formula  symmetry  system  method  remark  result
BiSbTe3  -  freestanding sheet  HSE06@PBE  -  theoretical energy gap 1.2 eV
GaCuSi  P-43m, cubic  -  DFT-r2SCAN  doubtful: it includes the strain energy of another functional's geometry  ΔE vs. F-43m order -13.86 meV per atom